* BaSrCoVO6 in F-43m: PBEsol+SOC (remark: doubtful: the cell and its end members may not have kept one structure) mixing energy relative to Sr₂CoVO₆ and Ba₂CoVO₆ in the Fm-3m structure 3.480 meV/atom